Sc2Ni6B in Fm-3m by r2SCAN (remark: the magnetic order is undecided) -> net spin moment 0.09 μB/atom
NaSbF6 in Fm-3m by r2SCAN -> net spin moment 0.00 μB/atom